| formula | space group | system | functional | remark | result |
|---|---|---|---|---|---|
| bare Si(111), with adatoms and rest atoms (2×2) | - | O atom (bonded to C, and to Si of the surface; accepting an H bond from O) of intact adsorbed acetylacetone (enol), coverage 0.65 per nm² | r²SCAN ΔSCF on r²SCAN+rVV10 geometries | not checked against measurements; the real surface's full reconstruction is left out; at best metastable, as a reacted form is lower | O 1s XPS chemical shift from O bound to C in gas-phase acetylacetone (Hacac) -0.47 eV; initial-state part of the O 1s shift (relative to O bonded to C in gaseous Hacac) 1.56 eV; final-state (screening) contribution to the O 1s core-level binding-energy shift relative to O bonded to C in gaseous Hacac -2.03 eV |
| gaseous Ti(C9H16NO2)2(NEt2)2 (C9H16NO2 has SMILES COCCCN=C(C)C=C(C)[O-]) | - | from the crystal with space group C2/c, 2 formula units per primitive cell, hypothetical packing copied from the Zr analogue | rev-vdW-DF2 | - | magnitude of the molecular dipole 2.44 D; Ti-O bond length (avg.) 1.972 Å; Ti-N bond length (avg.) 2.114 Å |
| a-GaZnO (Ga:Zn = 1:1) | - | O atom (of a hydroxyl; neighbours Ga at 1.88 Å (which has 4 O), Zn at 2.07 Å (5 O), Zn at 2.27 Å (5 O); H at 1.001 Å; 1.0 Å from the defect) at interstitial H (charge +1; as a hydroxyl; nearest metals Ga at 2.2 Å, Zn at 2.4 Å, Zn at 2.5 Å, Zn at 2.6 Å and Ga at 2.7 Å) | r²SCAN with a full core hole | such values missed their lab check; a learned potential made the glass | oxygen K-edge absorption threshold shift ΔE relative to the same atom in the absence of the defect 1.94 eV; O K-edge XAS spectral centroid relative to that of the same atom in the absence of the defect 0.84 eV |
| a-InGaO (In:Ga = 1:2) | - | In atom (bonded to 7 O; 2.95 Å from the defect) at interstitial H (charge -1; as H on metal; nearest metals Ga at 1.5 Å, Ga at 1.9 Å, Ga at 2.8 Å, In at 3.0 Å and Ga at 3.1 Å) | HSE06 on r²SCAN geometries | such values missed their lab check, which had only other elements; a learned potential made the glass; usually not the lowest form at this charge | C_Q (e²qQ/h) of ¹¹⁵In -92 MHz |
| Al(acac)(CH3)2/Mo(111) | - | acac: acetylacetonate | rev-vdW-DF2 | this method missed its lab check | binding energy to the surface (negative if bound) -3.43 eV; formation energy ΔE_f with respect to solid aluminum and gaseous CH4, H2O and H2 1.25 eV |
| a-InGaO (In:Ga = 1:1) | - | O atom (bonded to 3 In; 3.85 Å from the defect) at interstitial H (charge -1; as H on metal; nearest metals Ga at 1.7 Å, In at 1.8 Å, Ga at 2.7 Å, In at 3.1 Å and Ga at 3.3 Å) | LAK on r²SCAN geometries | such values missed their lab check; a learned potential made the glass; usually not the lowest form at this charge; includes a lasting rearrangement of the glass | ¹⁷O C_Q 4.90 MHz |
| CO adsorbed on Si-terminated ZrSi2(021) (c < a < b) | - | - | detailed balance with unit sticking on rev-vdW-DF2 | this method missed its lab check on binding energies | desorption rate constant at 200 °C, log10(k/s⁻¹) 4.3; desorption rate constant at 300 °C, log10(k/s⁻¹) 6.2; desorption rate constant at 400 °C, log10(k/s⁻¹) 7.6 |
| amorphous In-Ga-Zn oxide (In:Ga:Zn = 10:1:1) | - | O atom (bonded to 3 In; 3.26 Å from the defect) at an O vacancy (charge +2; the missing O was bonded to 4 In; nearest metals In at 2.3 Å, In at 2.5 Å, In at 2.5 Å, In at 3.1 Å and In at 3.6 Å) | HSE06 on r²SCAN geometries | such values missed their lab check; a learned potential made the glass | ¹⁷O C_Q 5.61 MHz |
| Ga2O3 in the amorphous state | - | O atom (bonded to 3 Ga; 3.64 Å from the defect) at interstitial H (charge -1; as a hydroxyl; nearest metals Ga at 2.3 Å, Ga at 2.5 Å, Ga at 2.7 Å, Ga at 2.8 Å and Ga at 3.0 Å) | HSE06 on r²SCAN geometries | such values missed their lab check; a learned potential made the glass; metals trap two of the electrons; includes a lasting rearrangement of the glass | ¹⁷O C_Q 6.34 MHz |
| SiO2 on Si(001) (model 3) | - | O atom (bonded to 2 Si at 1.65 to 1.68 Å with an angle of 129°; 4.0 Å from the defect's centre; 0.1 Å into the Si from the interface) at a Si vacancy (charge -2; 3.4 Å into the Si from the interface) in a stack | r²SCAN ΔSCF on HSE06 geometries | atoms' shifts narrowly missed their lab check; one small model of the interface; includes this model's interface dipole | O 1s chemical shift from the average binding energy in the bulk-like region of the amorphous SiO2 in the absence of the defect -2.39 eV |
| TaB2 | No. 191 | Ga diffusing interstitially | PBEsol on r²SCAN geometries | not checked against measurements | E_m in the (001) plane 2.79 eV; E_m (3D), upper bound 3.98 eV; formation energy of the highest transition state for Ga migration, referenced to bulk Ga 11.40 eV; ΔE (true interstitial − most stable form, on a host atom's site) 3.74 eV; direct interstitial hopping barrier (no intermediate substitutional configuration) 0.32 eV |
| the gas-phase dissociation CoCp(CO)(SMe2) → Co(CO)(SMe2) + Cp | - | - | ωB97M-V//ωB97X-D3(BJ) | not checked against measurements; the double hybrid and the other functionals disagree; a ground state's spin is unsure | energy required to break the bond at T = 0 K 3.05 eV |
| a-InZnO (In:Zn = 1:2) | - | 13 O atoms (those within 4 Å of the defect) at an O vacancy (charge +2; the missing O was bonded to 5 Zn; nearest metals Zn at 2.0 Å, Zn at 2.1 Å, Zn at 2.1 Å, Zn at 2.5 Å and Zn at 2.5 Å) | r2SCAN | not checked against measurements; a learned potential made the glass; includes a lasting rearrangement of the glass; without the cell's charged background, about 0.2 eV higher per unit of positive charge | average defect-induced change in the initial-state O 1s binding energy of the same atoms -0.04 eV |
| polar orthorhombic (Pca21) HfO2 with Gd on 12.5% of the cation sites and compensating vacancies on 3.12% of the O sites | - | (001) film at +2% biaxial strain, one quasi-random Hf28Gd4O62 cell, uniform polarization reversal with the polar and spacer layers swapping roles | HSE06 on r²SCAN+rVV10 geometries | 4f levels left out | computed band gap (at the transition state) 5.5 eV |
| 4H-SiC | P63mc | Mo on Si's site, 4H polytype, charge +1, spin 1/2, on the quasi-cubic site of Si, about Cs symmetry, nucleus: C with 4 Si at 1.88 to 1.89 Å, 4.84 Å from the atom with the most spin, mean of 2 alike | r²SCAN on HSE06 geometries | in a test radical the isotropic part was over 25% off the all-electron value | carbon-13 contact hyperfine coupling 2.86 MHz; ¹³C anisotropic hyperfine parameter b (A∥ = a + 2b) 0.53 MHz |
| selenium-doped P6₃mc InN with 2.78% substitution on the nitrogen sublattice (8.9×10²⁰ dopant atoms/cm³) | - | periodic array of neutral dopants, at the undoped r2SCAN lattice, no spin-orbit coupling | LAK on r²SCAN geometries | not checked against measurements | rms electron–defect scattering matrix element of the dopant multiplied by supercell volume Ω, for q = 0.55 Å⁻¹ at 1.44 eV from the conduction band edge 35 eV Å³ |
| the aqueous cleavage of the Si-O bond of Si(CH3)2(OH)-OSiH3 (a cluster model of a low-k organosilicate) by F⁻ with NH4⁺ | - | 3 further explicit waters, etchant at 1 mol/L, its parts already together, associative path | r²SCAN-D4/SMD//B3LYP-D4 | this method missed its lab check | Gibbs free energy of activation ΔG‡ at 25 °C for the greatest climb from the reactants or any previously reached minimum 71.8 kJ mol⁻¹; log10 of the per-bond transition state theory rate in s⁻¹ at 25 °C with 1 M preformed etchant complex 0.2 |
| Si at the Ga site near the Si3N4-on-Al0.25Ga0.75N polar-face interfaces | - | 3.9 Å into the Al0.25Ga0.75N from interface 2, the N face, (000-1), of Al0.25Ga0.75N against Si3N4, at a site bonded to 4 N, Fermi level at the VBM of Al0.25Ga0.75N, against Si and α-Ga | HISS | one site in one model; a hybrid's energy for a metal is a doubtful reference; not checked against measurements | formation energy (q = +1) -3.76 eV |
| initially clean Ru(10-10) after adsorption of 2.2 Br atoms per nm² | - | removal of one surface atom as Ru(g), 0.92 nm² cell | RPBE//r²SCAN+rVV10 | not checked against measurements; an upper bound; its electronic state is in doubt; r2SCAN+rVV10's magnetism here may be an artefact | removal energy at the easiest site found, with any ligands taken from the surface 7.13 eV |
| TiN(100) (clean surface) | - | Zn atom (bonded to Ti of the surface) of the adsorbed product of the step ZnEt* → Zn* + Et* (earlier: ZnEt2 dissociates at its bond to Et), coverage 0.86 per nm² | r²SCAN ΔSCF on r²SCAN+rVV10 geometries | not checked against measurements; the product may have lower forms | work-function-corrected Zn 2p3/2 core-level shift relative to Zn bonded to 2 C in gaseous ZnEt2 (adsorbate-free surface Φ added) -3.31 eV; initial-state part of the Zn 2p3/2 shift (relative to Zn bonded to 2 C in gaseous ZnEt2, after adding the adsorbate-free surface's work function) -0.88 eV; final-state (screening) part of the Zn 2p3/2 shift (relative to Zn bonded to 2 C in gaseous ZnEt2, after adding the adsorbate-free surface's work function) -2.43 eV |
| a single Bi adatom on Al(110) | - | - | RPBE | the same calculation in r2SCAN+rVV10 missed its lab check on barriers | E_a for hopping along the fast-diffusion direction 0.576 eV; surface migration energy by the hopping mechanism, second easiest direction 0.612 eV; E_a for exchange with a surface atom 0.639 eV |
| wurtzite AlN | No. 186 | Cd substitutional on Al, charge 0, spin 1/2, about C3v symmetry, nucleus: N with 4 Al at 1.91 to 1.92 Å, 5.22 Å from the atom with the most spin | r²SCAN on HSE06 geometries | in a test radical the isotropic part was over 25% off the all-electron value | isotropic ¹⁴N hfcc 2.95 MHz; axial part b of the ¹⁴N hyperfine interaction (A∥ = a_iso + 2b) 0.85 MHz |
| decomposition of CH3C(C)NCCHN* to CH3C(C)NC* + HCN* on the (110) face of CoAl terminated by both aluminum and cobalt and carrying 14.3 Al adatoms per square nanometer | - | 0.91 nm² cell | RPBE//rev-vdW-DF2 | the barrier may be too high, as the path starts above the reactants' lowest state; the surface itself rearranges; the barrier may be too low, as DFT didn't follow the whole path | E_TS − E(separately adsorbed products) 1.06 eV; transition-state destabilization relative to the clean surface, both energies referenced to the gas (positive = less stable) 0.67 eV |
| hydroxylated α-quartz SiO2(0001) (9.7 geminal silanols/nm²) | - | etch step (*O)2SiF2 + HCl(g) + NH3(g) → (*O)SiClF2 + *OH + NH3(g) (HCl breaking the Si-O back bond, with NH3 as the proton's relay), 1.44 nm² cell | rev-vdW-DF2//r²SCAN+rVV10 | not checked against measurements | energy of the separated products relative to the separated reactants 0.67 eV; reaction energy ΔE at the most favourable site found (isolated reactants to isolated products) 0.22 eV; energy change on forming the adsorbed products from the separated reactants 0.13 eV |